DFT results

Compound; System; Theory; Remark; Shortest W-W bond distance [Å]; Longest W–W bond length [Å]; Surface–adsorbate W–N bond length [Å]
clean W(110); "surface W atom (bonded to 10 W, and to N of the adsorbate; 0.2 Å above the adsorbate-free surface's top heavy atom; one of 3 alike) beside intact adsorbed Ti(NMe2)4, 0.88 nm⁻² coverage"; r2SCAN+rVV10; at best metastable, as a reacted form is lower; 2.73; 3.22; 2.24